Q: What does PBEsol on HSE06 geometries give for a fluorine–lithium defect pair (F_O–Li_Zn) in IGZO in P2/m (Ga and Zn ordered in rows, charge +2, spin 1, on the O site with 3 In and 1 Zn at a mean 2.12 Å, about C1 symmetry, nucleus: Li with 4 O at 1.87 to 2.11 Å and 1 F at 2.04 Å, part of the defect, 1.96 Å from the atom with the most spin)?
A: The isotropic hyperfine constant a(⁷Li) is -1.49 MHz, the lithium-7 axial hyperfine parameter (A∥ − a_iso)/2 is 0.92 MHz, the nuclear quadrupole coupling constant of lithium-7 is 0.10 MHz and the net spin within the atom's Voronoi cell is -0.004 electrons.